Simulation summary

We ran DFT (r2SCAN) on ordered Ba0.5Ca0.5AgAs [P-3m1, trigonal] (-1% biaxial strain in the (11-20) plane) and found that its elastic strain energy is 1.668 meV/atom and its mean biaxial stress (tension positive) is -1.102 GPa.
We ran BEEF-vdW on Pt2S2Te4Zr [P3m1, trigonal] (+2.25% biaxial strain in the (0001) plane) and found that its mean density of states in a window of roughly ±0.2 eV centred on EF is 0.473 states/eV per atom, its elastic strain energy is 6.689 meV/atom and its mean biaxial stress (tension positive) is 1.859 GPa.
When Cs2AgI [R3m] is calculated with revTPSS, the calculated smallest direct gap is 2.034 eV.
When ordered PbHf0.5Ti0.5O3 [R3, rhombohedral] is calculated with hybrid DFT (HSE06), the calculated smallest direct gap is 3.999 eV.
We ran DFT (r2SCAN) on CsPbBiCl6 [P312] (remark: without LO-TO splitting) and found that its highest phonon wavenumber at q = 0 (without LO–TO splitting) is 242 cm^-1.
We ran DFT (r2SCAN) on AlIn3NP3 [Cm, monoclinic] (+2.4% shear strain between [100] and [010]) and found that its elastic strain energy is 1.235 meV/atom and its τ is 0.774 GPa.
We ran DD-r2SCANH on AgInMg2Se4 [I-42m, tetragonal] (-0.75% biaxial strain in the (100) plane) and found that its calculated energy band gap is 2.7 eV.
When Al2As2GaP [P3m1, trigonal] is calculated with ωB97X, the calculated smallest direct gap is 6.792 eV.
We ran DFT-PBEsol on Au2RhSc [P4/mmm, tetragonal] (+1.5% uniaxial strain along [110]) and found that its mean density of states in a window of roughly ±0.2 eV centred on EF is 0.140 states/eV per atom, its elastic strain energy is 1.249 meV/atom and its applied uniaxial stress (σ > 0 for tension) is 1.761 GPa.
We ran DFT-PBEsol on Ir7Rh [Fm-3m, cubic] and found that its bulk modulus B is 377 GPa.
When AsBi3S3Te3 [Pm, monoclinic] is calculated with rVV10, the ΔHf is -0.3 eV atom⁻¹.
We ran DFT-PBEsol on Cu2RuW [I4/mmm, tetragonal] and found that its lowest zone-center optical phonon frequency (negative if imaginary) is 139.3 cm^-1, its phonon-limited in-plane resistivity ρab at 300 K is 14.61 μΩ-cm, its phonon resistivity ρph parallel to c at T = 300 K is 30.29 μΩ-cm, its λep is 0.519 and its electron mean free path λ (300 K) is 6.192 nm.
When InB3As4 [R3m] (at 10 GPa) is calculated with DFT-PBEsol (remark: without LO-TO splitting), the highest phonon wavenumber at q = 0 (without LO–TO splitting) is 738 cm^-1.
We ran r2SCAN+SOC on W2N [P63/mmc] and found that its mean density of states in a window of roughly ±0.2 eV centred on EF is 0.524 states/eV per atom.
When Br3Ir [C2/m, monoclinic] is calculated with hybrid DFT (HSE06), the calculated energy band gap is 2.8 eV.
When Ag5Cu3 [P4/mmm, tetragonal] (+1.5% uniaxial strain along [110], other dimensions held) is calculated with PET-OMat-S (machine-learned potential) (remark: without LO-TO splitting), the highest phonon wavenumber at q = 0 (without LO–TO splitting) is 213 cm^-1.
When Hf2Se6Sn [R-3, rhombohedral] is calculated with DFT (LDA), the calculated energy band gap is 0.0 eV.
When Sr2CaSnTe3Se [Pm] is calculated with DFT-PBEsol (remark: doubtful), the electron band mass is 0.39 m0.
When O6SbScSr2 [I4/m, tetragonal] is calculated with DFT (LDA), the electron band mass is 0.60 m0.
We ran PBEsol+DMFT on AgAs2CoPd2 [P-4m2, tetragonal] (on the lattice of RhCoPd2As2) and found that its largest long-lived d-shell local moment in the paramagnetic state is 0.413 Bohr magnetons, its largest equal-time local magnetic moment of any d shell is 1.468 Bohr magnetons and its quasiparticle mass enhancement 1/Z is 1.376.
We ran DFT (r2SCAN) on C2In2Mn3V [P3m1, trigonal] and found that its lowest zone-center optical phonon frequency (negative if imaginary) is 65.17 cm^-1.
We ran BEEF-vdW on SiSr [R-3m, rhombohedral] (on the lattice of SrAl) and found that its mean density of states in a window of roughly ±0.2 eV centred on EF is 0.628 states/eV per atom and its Fermi-surface average of vF is 5.189 10⁵ m/s.